DFT results

1. C (Fd-3m), Ni on C's site, charge -1, spin 3/2, about Td symmetry, nucleus: C with 4 C at 1.50 to 1.55 Å, 2.56 Å from the atom with the most spin, mean of 12 alike: DD-PBE0 on HSE06 geometries isotropic ¹³C hyperfine coupling constant -1.21 MHz, b(¹³C) (where A∥ = a + 2b) 0.86 MHz, net unpaired spin inside the atomic Voronoi polyhedron 0.011 electrons
2. 4H-carborundum, vanadium replacing Si complexed with Si on the C site, 4H polytype, charge -1, spin 1, on the quasi-cubic site of C and the quasi-cubic site of Si, about C3v symmetry, nucleus: C with 3 Si at 1.83 to 1.84 Å and 1 V at 2.00 Å, 2.0 Å from the atom with the most spin, mean of 3 alike: DD-PBE0 on HSE06 geometries isotropic ¹³C hyperfine coupling constant -9.25 MHz, b(¹³C) (where A∥ = a + 2b) 1.55 MHz, net unpaired spin inside the atomic Voronoi polyhedron 0.015 electrons